Calculated properties

An O atom (bonded to 3 In and 1 Zn; 2.64 Å from the defect) at an O vacancy (charge 0; the missing O was bonded to 3 In and 1 Zn; nearest metals Zn at 1.6 Å, In at 2.0 Å, In at 2.3 Å, In at 2.5 Å and Zn at 3.0 Å) in amorphous InGaZnO4 (a-InGaZnO4) was studied in HSE06 on r²SCAN geometries (remark: such values missed their lab check; a learned potential made the glass), where its quadrupole coupling C_Q of ¹⁷O equals 1.85 MHz.